Simulation summary

When a MoSe₂-WSe₂-MoSe₂ sandwich structure with AbA-CaC-AcA stacking order from bottom to top (stacking written from the bottom layer up, anion sites capitalized, lattice mismatch fully accommodated by strain) is calculated with optB86b-vdW (remark: not checked against measurements), the interlayer distance between the facing atomic planes of layers 1 and 2 from the bottom is 3.179 Å and the interlayer distance between the facing atomic planes of layers 2 and 3 from the bottom is 3.179 Å.
When the gas-phase dissociative ionization e⁻ + BMe2(OH2) → BMe(OH2)⁺ + CH3 + 2 e⁻ is calculated with B2GP-PLYP-D3(BJ)//ωB97X-D3(BJ) (remark: not checked against measurements), the Eth (thermochemical, 0 K) is 9.50 eV.
When a C atom (bonded to O and 3 C; one of 4 alike) of gaseous tetrakis(tert-butoxo)titanium (Ti(OtBu)4) (isolated molecule) is calculated with HSE06 ΔSCF on r²SCAN+rVV10 geometries, the EB(C 1s) (E_vac = 0, calibrated to one experimental line) is 291.84 eV and the C 1s core-level shift with respect to C bound to 4 H atoms in gaseous CH₄ is 0.99 eV.
We ran LAK on r²SCAN geometries on an O atom (bonded to 2 In, 1 Ga and 1 Zn; 3.04 Å from the defect) at an O vacancy holding one H (charge +1; as H on metal; the missing O was bonded to 3 In; nearest metals In at 2.0 Å, In at 2.5 Å, Zn at 2.8 Å, In at 2.9 Å and In at 3.3 Å) in non-crystalline In–Ga–Zn oxide with [In]:[Ga]:[Zn] = 4:2:3 (remark: such values missed their lab check; a learned potential made the glass) and found that its NQCC C_Q for ¹⁷O is 2.67 MHz.
We ran DFT-PBEsol on monoclinic ZrO₂ of space group P21/c doped with La at a 12.5% cation-site fraction and F at a 6.25% anion-site fraction (fully relaxed, single Zr₂₈La₄O₆₀F₄ SQS) (remark: not checked against measurements) and found that its energy relative to the polar o-phase (Pca2_1) is -28.8 meV per formula unit.
We ran DFT (LDA) on AbBcBbA BcCaCcB-stacked bilayer WSi₂N₄ with parallel layer orientation (stacking listed bottom to top, anions in uppercase, under an out-of-plane electric field D/ε0, positive pointing up, fixed atomic positions, step = top minus bottom vacuum potential, excluding the drop of the applied field itself) (remark: not checked against measurements) and found that its potential jump in a -2 V/nm applied perpendicular field is -2950.4 mV, its potential jump in a -1 V/nm applied perpendicular field is -1405.9 mV, its potential jump in a -0.4 V/nm applied perpendicular field is -479.1 mV, its potential jump in a 0 V/nm applied perpendicular field is 138.9 mV, its potential jump in a 0.4 V/nm applied perpendicular field is 756.8 mV and its potential jump in a 1 V/nm applied perpendicular field is 1683.8 mV.
When a free-standing (011) film of 8 cation layers cut from polar orthorhombic (Pca21) Hf0.5Zr0.5O2 (polar axis c, Hf and Zr in alternate planes, with 3 HF taken up on each face per 37 Å² cell) is calculated with r²SCAN+rVV10 (remark: not checked against measurements), the mean cation q_Bader (cation layer 7 from the +P face) is 2.68 e and the mean cation q_Bader (cation layer 8 from the +P face) is 2.73 e.
When an O atom (bonded to 2 Ga and 1 Zn; 2.76 Å from the defect) at an O vacancy (charge +2; the missing O was bonded to 2 Ga and 2 Zn; nearest metals Ga at 1.8 Å, Zn at 2.3 Å, Zn at 2.6 Å, Ga at 2.6 Å and Zn at 3.0 Å) in a-Ga-Zn-O (cation ratio Ga:Zn = 2:1) is calculated with HSE06 on r²SCAN geometries (remark: such values missed their lab check; a learned potential made the glass; includes a lasting rearrangement of the glass), the NQCC C_Q for ¹⁷O is 6.56 MHz.
We ran PBE0-D3(BJ)/SMD//B3LYP-D4 on Si–O hydrolysis (cluster: Si(OSiH₃)₂Cl-OSiH₃, model for: SiO₂, reagent and solvent: water) (associative reaction in pure water with 3 more waters included explicitly) (remark: this method missed its lab check) and found that its ΔGRC relative to isolated reactants (T = 25 °C) is 26.6 kJ/mol, its free energy of the Si–O bond-forming transition state TS1 relative to the isolated reactants at 25 °C is 53.4 kJ/mol, its ΔG of the first intermediate (adduct) vs. separated reactants at 25 °C is 41.9 kJ/mol, its ΔG of TS2 vs. separated reactants (H transfer, 25 °C) is 64.5 kJ/mol, its G(INT2, adduct) − G(separated reactants) at 25 °C is 56.8 kJ/mol and its relative Gibbs energy of intermediate 3 (adduct, 25 °C, separated reactants = 0) is 51.7 kJ/mol.
When interstitial S in the Rh(111) subsurface (most stable subsurface site at depths of 2.15 to 4.3 Å, 1.8 S per nm²) is calculated with rev-vdW-DF2, the maximum host-atom displacement is 0.35 Å and the host deformation energy is 2.37 eV.
We ran transition-state theory on r²SCAN+rVV10 (no better than guessing on published processes) on the initial uptake of RuO4 after the inhibitor aniline (100 Pa; a layer with a one-molecule gap in each cell wherever it stays) on bare Ru(0001) versus amorphous SiO2 with 4.1 OH per nm² (precursor at 10 Pa) (remark: this method missed its lab check on sticking probabilities; first steps on ideal surfaces, not a film's selectivity; one patch of a glass that a learned potential made; the limits are for a further step that takes 1 s or no time; the slab has a lower form; this approach missed its lab check on selectivity; uptake on Ru(0001) may be too high) and found that its lower bound on the uptake rate on Ru(0001) relative to that on SiO₂ at 150 °C, as log10 is 11.3, its lower bound on the uptake rate on Ru(0001) relative to that on SiO₂ at 250 °C, as log10 is 10.0, its lower bound on the uptake rate on Ru(0001) relative to that on SiO₂ at 350 °C, as log10 is 9.1, its upper limit of log10 of the uptake rate on Ru(0001) over that on SiO₂ at 150 °C is 23.4, its upper limit of log10 of the uptake rate on Ru(0001) over that on SiO₂ at 250 °C is 22.0 and its upper limit of log10 of the uptake rate on Ru(0001) over that on SiO₂ at 350 °C is 21.1.
We ran r²SCAN+rVV10 on r²SCAN geometries on an interstitial metal atom, Sb, in a-SiN:H with hydrogen concentration of 20 at.% (EF halfway between the valence and conduction band edges) (remark: not checked against measurements; the glass is a bond-switching model; no lower charge was tried; the guest binds to a flaw of the glass in some cells) and found that its equilibrium charge state is -1 e.
We ran PBEsol ΔSCF on r²SCAN+rVV10 geometries on a C atom (bonded to 2 H and 2 C) of intact adsorbed Si(nPr)Cl3 on bare Ru(0001) (coverage 0.99 per nm²) (remark: not checked against measurements; at best metastable, as a reacted form is lower) and found that its core-level C 1s binding-energy shift (relative to C bonded to 2 H and 2 C in gaseous Si(nPr)Cl3, after adding the adsorbate-free surface's work function) is -0.99 eV.
We ran DFT (LDA) on monoclinic (P21/c) HfO2 with Ba on 9.38% of the cation sites and compensating vacancies on 4.69% of the O sites (stress-free, one quasi-random Hf29Ba3O61 cell) and found that its mean static relative permittivity at constant strain is 18.3, its smallest principal value of εr^S (static) is 15.4, its median principal value of the static relative permittivity tensor, constant strain is 19.3 and its highest principal component of the static clamped-strain permittivity is 20.2.
When HF on an initially clean TiO₂(101) surface, anatase polymorph (not dissociated, surface concentration 0.86E14 cm-2) is calculated with r²SCAN+rVV10, the min. d(F–Ti), adsorbate F to surface Ti is 2.38 Å, the closest H···O hydrogen-bonding contact, adsorbate F-H as donor is 1.85 Å and the largest F-H bond length change upon adsorption is 0.033 Å.
When SiHF₃(ads) on Ir(211) is calculated with detailed balance with unit sticking on optB88-vdW//rev-vdW-DF2 (remark: the same calculation in rev-vdW-DF2 missed its lab check on binding energies), the log10 k_des(200 °C) in s⁻¹ is 11.9, the log10 k_des(300 °C) in s⁻¹ is 12.4 and the log10 k_des(400 °C) in s⁻¹ is 12.6.
We ran rev-vdW-DF2//r²SCAN+rVV10 on the ligand transfer O* + PCl3 → O-PCl2* + Cl*, which hands Cl to a top Mo atom (originally bonded to 6 O) on bare α-MoO3(010) (1.29 nm² cell) (remark: not checked against measurements; an electron probably moves on adsorption; its electronic state is in doubt; the adsorbed molecule has all but reacted; the slab may be too thin; the surface has already gained unpaired spins) and found that its binding energy of the reactant on the surface before reaction (negative if bound) is -1.03 eV.
We ran transition-state theory on ωB97M-V//r²SCAN+rVV10 on the reaction O-H* + HfCp(NMe2)3 → O-Hf(C5H5)(NMe2)2* + HNMe2 (HfCp(NMe2)3 = (cyclopentadienyl)tris(dimethylamido)hafnium) on amorphous HfO₂ film surface with an areal OH density of 6.7/nm² (10 Pa gas pressure, 1.19 nm² cell) (remark: r2SCAN+rVV10 missed its lab check on sticking probabilities; a lower path may exist; includes a rearrangement of the surface; one patch of a glass that a learned potential made) and found that its Arrhenius parameter Ea for the rate constant from the adsorbed state at 250 °C is 0.01 eV and its log10 of the forward rate constant from the adsorbed state (s⁻¹) at 250 °C is 12.4.
We ran PBEsol (partly with r²SCAN force constants) + T-matrix and Boltzmann transport on O incorporated on the P sublattice in cubic gallium monophosphide (net charge +1 per defect, number density 1 x 10^20/cm^3, scattering by free charge carriers excluded) (remark: the same calculation in r2SCAN missed its lab check on dopants that give free carriers; the defect's scattering is probably a little low; rough, as an atom is too loosely held to be harmonic) and found that its lattice thermal conductivity κL at 300 K including only the force-constant perturbation of the defect is 29.9 W/(m·K).
We ran ωB97M-V//ωB97X-D3(BJ) on the gas-phase DEA channel Mn(CO)₅ + e⁻ → Mn(CO)₄⁻ + CO (remark: not checked against measurements) and found that its Eth (thermochemical, 0 K) is -0.24 eV.
We ran ωB97M-V/SMD//B3LYP-D4 on the 1st TS for Si-O cleavage with OH⁻(aq) as the etching species and the Si(OH)₂F-OSi(OH)₃ cluster standing in for SiO₂ (3 further explicit waters, etchant at 1 mol/L, associative path; at this point: Si-O forms and H transfer) and found that its WBI(Si–O_leaving) is 0.68, its IAO-derived charge of the silicon center is 1.92 e, its net atomic charge of the leaving O from IAO population analysis is -1.04 e and its Wiberg bond index of the forming Si–O bond is 0.39.
We ran RPBE at r²SCAN's lattice on C incorporated on the N sublattice neighboring O at an interstitial site in β-trisilicon tetranitride (defect charge 0, Cs point symmetry) and found that its d(O–C) at the defect is 1.384 Å.
We ran ωB97M-V//ωB97X-D3(BJ) on the gas-phase dissociation Hacnac → CH3NHC(CH)CH3 + CH3CO (parent molecule: 4-methylamino-3-penten-2-one) (remark: not checked against measurements) and found that its bond dissociation energy at 0 K is 4.62 eV.
We ran r²SCAN+rVV10 + transition-state theory with a kT/h prefactor on a C dangling bond (backed by three C) near the interface of SiO2 on diamond(111) (0.8 Å into the diamond from interface 2, total charge 0, reaction: C• + H2 → C-H + H) (remark: one path at one site in one model; not checked against measurements) and found that its log10 of the ZPE-corrected reverse rate constant in s⁻¹ at 125 °C is 10.4 and its log10 of the ZPE-corrected reverse rate constant in s⁻¹ at 400 °C is 11.7.